Calculations on gaseous Sb(OH)3 (name: trihydroxoantimony) with PBE0-D3(BJ)//ωB97X-D3(BJ) (remark: not checked against measurements) yield a vertical ionisation energy (VIE) of 10.28 eV, a first adiabatic ionization energy of 9.64 eV, an electron affinity E(optimized neutral) − E(optimized anion) of 0.20 eV and a negative-ion vertical detachment energy of 1.90 eV.